Calculated properties

Task: estimate the DFT (r2SCAN) result for SrLaAgS3 (Pnma).
Answer: V$_{zz}$ at the La nucleus 3.94 ×10²¹ V/m², η$_{Q}$(La) 0.58, magnitude of e²qQ/h at the La site 19.6 MHz and highest La NQR frequency 4.05 MHz

Q: What does DFT (r2SCAN) give for LaMg$_{2}$In$_{3}$ (No. 194)?
A: The V$_{zz}$ at the La nucleus is -1.24 ×10²¹ V/m², the η$_{Q}$(La) is 0.00, the magnitude of e²qQ/h at the La site is 6.19 MHz, the highest La NQR frequency is 1.33 MHz, the V$_{zz}$ at the Mg nucleus is 0.70 ×10²¹ V/m² and the η$_{Q}$(Mg) is 0.00.

Task: estimate the r2SCAN+U result for FePdPt$_{2}$O$_{6}$ (No. 65).
Answer: V$_{zz}$ at the Fe nucleus 16.4 ×10²¹ V/m² and η$_{Q}$(Fe) 0.42

Q: What does DFT (r2SCAN) give for La$_{2}$AuP$_{2}$O (No. 12)?
A: The V$_{zz}$ at the O nucleus is 0.40 ×10²¹ V/m², the η$_{Q}$(O) is 0.45, the magnitude of e²qQ/h at the O site is 0.251 MHz and the highest O NQR frequency is 0.072 MHz.